Calculated properties

SrPdAuAs2 (space group P4/nmm), (100) surface, 6.7 Å film
functional: vdW-DF3-opt1
density of states within about 0.2 eV of the Fermi energy: 0.686 states/eV per atom

tetragonal NiPt (001) surface (space group I41/amd), 9.5 Å film
functional: PBEsol
average nearest-neighbor distance: 2.577 Å
geometric slab thickness excluding atomic radii: 7.557 Å
shortest nearest-neighbor distance: 2.556 Å

cubic Rb2PtH6 (space group Fm-3m), point defect Cs(Rb), 1 in 16
functional: HSE06
calculated largest eigenvalue gap in the neighborhood of the Fermi level: 5.049 eV
calculated E_gap (HOMO-LUMO): 5.049 eV

monoclinic Nb4Co3Ni3Al2 (space group Pm)
functional: r2SCAN
density of states within about 0.4 eV of the Fermi energy: 1.115 states/eV per atom
Hill-averaged shear modulus GH: 98.92 GPa
polycrystalline Young's modulus (Hill): 257.0 GPa
Poisson's ratio from the Hill-averaged bulk and shear moduli: 0.299
speed of sound (longitudinal, polycrystalline): 6.490 km s⁻¹
vt (polycrystal): 3.475 km s⁻¹

monoclinic Mg2HgZn2Se5 (space group Cm), neutral point defect V(Se) (next to 3 Hg and 1 Mg), 30-atom cell, from the pure elements
functional: HSE06
remark: doubtful: it includes the strain energy of another functional's geometry
formation enthalpy: 1.9 eV

trigonal PtNi2Cu3 (space group P3m1)
functional: EAM (force field)
wavenumber of the lowest-lying optical phonon at the Brillouin zone centre (negative if imaginary): 46.24 1/cm

PuNTe (space group P4/nmm)
functional: rVV10
density of states within about 0.4 eV of the Fermi energy: 1.368 states/eV per atom
near-EF spin polarization: 63.64 %
largest atomic spin magnetic moment: 3.558 Bohr magnetons

tetragonal BaPt2As2 (100) surface (space group I4/mmm), 8.9 Å film
functional: HSE06
remark: doubtful
electron work function: 4.0 eV

orthorhombic CaCu2In (001) surface (space group Pmma), 21.5 Å film
functional: PBEsol
surface formation energy: 0.7 J/m²

tetragonal HfCuGe2 (101) surface (space group P4/nmm), 6.9 Å film
functional: HSE06
density of states within about 0.2 eV of the Fermi energy: 0.459 states/eV per atom

tetragonal Mg5IrPd4 (space group P4/mmm)
functional: HSE06
calculated band gap: 0.0 eV

1T-TaS2
functional: HISS
density of states within about 0.4 eV of the Fermi energy: 0.343 states/eV per atom

Fr2LaAgBr6 (space group Fm-3m), neutral La interstitial, 40-atom cell
functional: r2SCAN
max. displacement of host atoms: 0.807 Å

cubic Fe6NiGaN2 (space group Fm-3m), neutral point defect Ni(Ga), 40-atom cell
functional: LDA
density of states within about 0.4 eV of the Fermi energy: 1.140 states/eV per atom
near-EF spin polarization: -10.28 %
total magnetic moment per cell: 32.36 Bohr magnetons
largest atomic spin magnetic moment: 1.265 Bohr magnetons

orthorhombic ZrNi5B2 (space group Immm)
functional: HSE06
remark: doubtful: it includes the strain energy of another functional's geometry
formation energy from the elements: -0.4 eV/atom

monoclinic Mg2ZnCdS4 (space group Cm)
functional: HSE06
mean atomic volume: 23 Å^3/atom